{"formula": "TiWO5", "sg": "Cc, monoclinic", "case": "+2.4% (100) biaxial strain, out-of-plane dimension fixed", "xc": "PBE+U", "remark": "doubtful", "hole mass (harmonic mean over directions) [m_e]": 2.675}
{"formula": "In3GaAl2N6", "sg": "Cm, monoclinic", "case": "+2.4% (001) biaxial strain, out-of-plane dimension fixed", "xc": "PBEsol", "hole mass (harmonic mean over directions) [m_e]": 0.317, "energy relative to the unstrained cell [meV/atom]": 15.82, "mean in-plane stress, positive in tension [GPa]": 7.908}